DFT results

formula  space group  case  theory  remark  result
gaseous MnF2  -  name: manganese difluoride  binary-encounter-Bethe (BEB) theory on Hartree-Fock orbitals with an ωB97M-V threshold  not checked against measurements; Hartree-Fock's electronic state may differ from DFT's  total electron-impact ionization cross section at 100 eV 4.95 Å²; total electron-impact ionization cross section at 200 eV 4.70 Å²; total electron-impact ionization cross section at 500 eV 3.23 Å²; total electron-impact ionization cross section at 1000 eV 2.10 Å²
formation of [Cu(C₅HF₆O₂)(H₂O)₂] and 2 H₂O from [Cu(H₂O)₄]⁺ and C₅HF₆O₂⁻ in aqueous solution  -  ligand, in any protonation state: hexafluoroacetylacetonate  ωB97M-V/SMD//B3LYP-D4 with no outer waters  this method missed its lab check; the method's mean absolute error on like measurements is 8.1 log units  log stability constant (log₁₀ K) at 25 °C 4.1; ΔrG° at 25 °C -23.5 kJ mol⁻¹
sinoite (disilicon dinitride oxide)  -  oxygen vacancy, charge +2, atom: O with 2 Si at 1.62 Å, 3.3 Å from the defect  HSE06 ΔSCF on r2SCAN geometries  such values missed their lab check  EB(O 1s) − EB(O 1s, perfect crystal) 1.32 eV
a-SiO₂ with a surface OH coverage of 4.1 per nm²  -  reaction O-H* + Ru(tmm)(CO)3 → O-Ru(CO)3(tmm·H)* (Ru(tmm)(CO)3 = tricarbonyl(trimethylenemethane)ruthenium) at a full inhibitor layer of (dimethylamino)trimethylsilane (bound by SiMe3(NMe2) + H* → SiC3H9* + C2H7N; 2.8 per nm²), less one molecule per cell,, 1.45 nm² supercell  r2SCAN+rVV10  one patch of a glass that a learned potential made; the slab has a lower form  partial charge of the reacting O atom at the transition state from Bader analysis -1.51 e; partial charge of the reacting H atom at the transition state from Bader analysis 0.25 e; partial charge of the reacting Ru atom at the transition state from Bader analysis 0.97 e; partial charge of the reacting C atom at the transition state from Bader analysis -0.18 e
an interstitial N2 molecule in amorphous In-Ga-Zn oxide (In:Ga:Zn = 1:1:2)  -  at a site beside a void where it rests at charge 0 as an N2 molecule, with N bonded to no metal, and N bonded to no metal, Fermi level at the conduction band minimum, against N2 gas  HISS  a learned potential made the glass; not checked against measurements; without dispersion; one site in one model  defect formation energy, q = 0 0.87 eV
monoclinic (P21/c) Hf₀.₅Zr₀.₅O₂ with Al on 6.25% and Ce on 3.12% of cation sites and compensating vacancies on 1.56% of O sites  -  stress-free, Zr₁₅Hf₁₄Al₂CeO₆₃ SQS supercell, one configuration  r2SCAN+rVV10  -  average clamped static dielectric constant 19.1; lowest principal static dielectric constant at constant strain 16.3; intermediate principal static dielectric constant at constant strain 20.3; highest principal static relative permittivity at constant strain 20.8
the 180° domain wall on (110) in polar orthorhombic (Pca21) HfO2  -  with the tetragonal pattern reversed and the polar layers in register  r2SCAN+rVV10  -  mean bond distance around Hf atoms in the domain interior 2.143 angstrom; avg. Hf bond length, DW region 2.143 angstrom; mean bond length of Hf at the moving wall's transition state 2.172 angstrom
Pca2₁ Hf₀.₇₅Zr₀.₂₅O₂ with 6.25% La on cation sites, compensated by vacancies on 1.56% of O sites  -  stress-free, Hf₂₃Zr₇La₂O₆₃ SQS supercell, one configuration  DFT-HSE06  not checked against measurements  theoretical energy band gap (counting any defect levels) 5.12 eV
(001)-oriented freestanding β-Ga₂O₃ (C2/m) film 6 cation layers thick  -  hkl for a 12.2 × 3.0 × 5.8 Å cell, 2×1 in-plane cell, +2 HF per face per 37 Å²  r2SCAN+rVV10  the same calculation in HSE06 missed its lab check; sensitive to the arrangement of H; the k-mesh can miss a band edge  ionisation potential from the bulk valence band maximum averaged over the two faces 8.55 eV
bare Cu(111)  -  surface Cu atom (bonded to 9 Cu, and to N of the adsorbate; 0.2 Å above the adsorbate-free surface's top heavy atom; one of 2 alike) beside the adsorbed product of the step aniline → NHPh* + H* (aniline dissociates at a bond to H), coverage 1.14 per nm²  r2SCAN+rVV10  the product may have lower forms  smallest bonded Cu–Cu distance 2.50 angstrom; max. Cu-Cu bond distance 2.64 angstrom; length of the Cu-N bond to the adsorbed species 2.00 angstrom
a free-standing (110) film of 9 cation layers cut from rock salt (Fm-3m) ZnO  -  bare  r2SCAN on r2SCAN+rVV10 geometries  not checked against measurements  surface formation energy (mean of both faces) 1.76 J m⁻²; energy difference ΔE relative to the bulk P63mc wurtzite polymorph 516.7 meV per cation; energy of the crystal that it was cut from relative to the bulk wurtzite (P63mc) phase 203.3 meV per cation; abs. face-to-face vacuum-level offset 0.00 eV
an O vacancy near the interface of SiO2 on Si0.75Ge0.25(001) strained to Si  -  2.1 Å into the amorphous SiO2 from interface 2, at a site bonded to 2 Si, Fermi level at the VBM of Si0.75Ge0.25, against O2 molecules  HISS  one site in one model; not checked against measurements  formation energy (q = +2) 9.04 eV; formation energy (q = +1) 8.53 eV; formation energy (q = 0) 6.50 eV
c-silicon  -  substitutional manganese impurity, charge -1, spin 2, about Cs symmetry, nucleus: Si with 3 Si at 2.33 Å and 1 Mn at 2.43 Å, 2.43 Å from the atom with the most spin  r2SCAN on HSE06 geometries  may be spin-contaminated  Voronoi spin population of the atom 0.033 electrons
a free-standing (100) film of 6 cation layers cut from polar orthorhombic (Pca21) Hf0.5Zr0.5O2  -  polar axis c, Hf and Zr in alternate planes, with 2 HCl taken up on each face per 26 Å² cell  r2SCAN+rVV10  not checked against measurements  average M–O_4c bond length on the positive polar face 2.20 angstrom; mean Bader charge qB of μ_4-O at the surface on the positive side of the polarization -1.34 e; mean length of the bonds from OH to its 2 coordinating metal ions at the positive polar termination 2.06 angstrom; average QTAIM charge of OH with 2 cation neighbors at the surface with positive polarization charge -0.64 e
Cu₂O(100) representing native copper oxide (bridging OH density 5.6 nm⁻²) versus a-SiO₂ (OH density 4.1 nm⁻²)  -  initial uptake of tricarbonyl(1,3-cyclohexadiene)ruthenium with no inhibitor, gas-phase precursor at a pressure of 10 Pa  transition-state theory on optB88-vdW//r2SCAN+rVV10 (no better than guessing on published processes)  r2SCAN+rVV10 missed its lab check on sticking probabilities; first steps on ideal surfaces, not a film's selectivity; one patch of a glass that a learned potential made; the limits are for a further step that takes 1 s or no time; the slab has a lower form; this approach missed its lab check on selectivity; uptake on SiO2 may be too low  lower bound on log₁₀(r_Cu,ox/r_SiO₂) for oxidized Cu at 150 °C -9.6; lower bound on log₁₀(r_Cu,ox/r_SiO₂) for oxidized Cu at 250 °C -7.7; lower bound on log₁₀(r_Cu,ox/r_SiO₂) for oxidized Cu at 350 °C -6.5; upper limit of the base-10 logarithm of the uptake rate on oxidised copper relative to SiO₂ at 150 °C -1.1; upper limit of the base-10 logarithm of the uptake rate on oxidised copper relative to SiO₂ at 250 °C 0.7; upper limit of the base-10 logarithm of the uptake rate on oxidised copper relative to SiO₂ at 350 °C 0.4
Pca2₁ HfO₂ with 6.25% Fe on cation sites, compensated by vacancies on 1.56% of O sites  -  fully relaxed, one Hf₃₀Fe₂O₆₃ SQS, uniform shift-across (SA) switching path through Pbcm, O passing through the cation planes  DFT (LDA)  the same calculation in r2SCAN+rVV10 missed its lab check; real films switch at far lower fields  intrinsic coercive field from the maximum slope of the switching path, forward 16.4 MV/cm; homogeneous-switching coercive field from the path's steepest slope, backward 16.1 MV/cm
scandium trialuminide  Pm3̄m, cubic  freestanding [110]-oriented nanowire, 0.55 nm in diameter,, wire stoichiometry Al₆Sc₂, 8 atoms in the 1D unit cell  PBEsol on rescaled r2SCAN geometries  -  N(EF) 0.997 states/(eV atom)
fluorinated anatase TiO2(001), with 4.7 terminal F per nm²  -  band of the Ti-F stretch of F bonded to Ti (6 modes per cell), cell area 1.3 nm²  rev-vdW-DF2  such values missed their lab check in r2SCAN+rVV10; the real surface's full reconstruction is left out  intensity-weighted centroid of the harmonic frequencies 785 cm⁻¹
HfOs2  P63/mmc  r2SCAN structure  r2SCAN with spin–orbit coupling  -  Sharvin conductance per unit area through the (0001) plane 0.455 ×10¹⁵ S/m²; Sharvin conductance per unit area through the (101̄0) plane 0.289 ×10¹⁵ S/m²; Sharvin conductance per unit area through the (112̄0) plane 0.291 ×10¹⁵ S/m²; Sharvin conductance per unit area through the (101̄1) plane 0.358 ×10¹⁵ S/m²
amorphous In-Zn oxide (In:Zn = 5:1)  -  O atom (bonded to 3 In and 1 Zn at 2.00 to 2.29 Å), defect-free, quenched sample 1  r2SCAN with semicore states  such values missed their lab check; a learned potential made the glass  nuclear quadrupole coupling constant C_Q of ¹⁷O -2.29 MHz
gas-phase dissociative ionization e⁻ + AlH(NMe3) → Al(NMe3)⁺ + H + 2 e⁻  -  -  ωB97M-V//ωB97X-D3(BJ)  not checked against measurements  thermochemical threshold at 0 K 7.62 eV
amorphous-phase InGaZnO₄  -  O atom (bonded to 1 In, 2 Ga and 1 Zn; 3.16 Å from the defect) at an O vacancy (charge 0; the missing O was bonded to 2 In and 1 Ga; nearest metals Ga at 1.7 Å, In at 1.9 Å, In at 2.7 Å, In at 3.5 Å and In at 3.6 Å)  HSE06 on r2SCAN geometries  such values missed their lab check; a learned potential made the glass  nuclear quadrupole coupling constant C_Q of ¹⁷O 4.30 MHz
2-atom Ru cluster on bare C54-TiSi2(001)  -  lowest-energy configuration found, surface reaction allowed  r2SCAN+rVV10  may include a change of the surface itself; it reacts with the surface, and a lower structure may well be missing; the thin slab distorts; the surface is metastable, as it has a lower form  minimum intra-cluster Ru-Ru bond length 2.86 angstrom; shortest adsorbate–Si(surface) distance 2.26 angstrom; qB(cluster) -2.20 e; net Hirshfeld spin moment of the cluster 0.0 μB; adhesion energy relative to the free cluster frozen in its supported geometry (positive = bound) 12.11 eV
reaction Ru(acac)2(CO)2(g) + 2 BH3(g) → Ru(s) + 2 BH2OC(CH3)(CHC(CH3)(O))(g) + 1/4 Hacac(g) + 3/4 CO2(g)  -  Hacac: acetylacetone (enol), acac: acetylacetonate  ωB97M-V with measured sublimation enthalpies  this method missed its lab check  reaction enthalpy at 298 K -4.63 eV